## N on O's site near the interface of amorphous HfO2 on amorphous InGaZn4O7, 2.7 Å into the amorphous InGaZn4O7 from interface 1
r2SCAN results
remark: one site in one model; shallow levels aren't counted; includes a wider rearrangement of the stack; a more oxidized form may be more stable; its depth differs with its charge
stable charge state q at EF = EV (amorphous InGaZn4O7): 5 e